Computed values

According to r2SCAN+rVV10, CuSe₄S₂Br₂ (P1̄) has a largest local spin moment inside an integration sphere of 0.40 Bohr magnetons.
At the r2SCAN+rVV10 level, TcCs₂IBr₅ (I4mm) shows a largest local spin moment inside an integration sphere of 2.22 Bohr magnetons.
At the r2SCAN+U level, NiGeTeO₆ (P3̄1c) shows a largest local spin moment inside an integration sphere of 1.76 Bohr magnetons, a mean spin-splitting energy over the uppermost 1 eV of the occupied bands of 0.007 eV, a splitting between spin-up and spin-down bands averaged over the bottom 1 eV of empty states of 0.011 eV and an energy of the lowest competing magnetic order relative to the lowest altermagnetic order of 1.8 meV per magnetic atom.
According to r2SCAN+rVV10, rubidium thallium uranium selenide (RbTl₂USe₄) (P2/m) has a largest local spin moment inside an integration sphere of 1.44 Bohr magnetons.